DFT results

r2SCAN+rVV10 gives a surface Mo atom (bonded to 10 Mo, and to N of the adsorbate; 0.4 Å above the adsorbate-free surface's top heavy atom; one of 2 alike) beside intact adsorbed Mo(NtBu)2(NMe2)2 on clean Mo(110) (coverage 0.65 per nm²) (remark: at best metastable, as a reacted form is lower) a shortest bond length Mo-Mo of 2.73 Å, a longest bond length Mo-Mo of 3.32 Å and a bond length Mo-N (to the adsorbate) of 1.97 Å.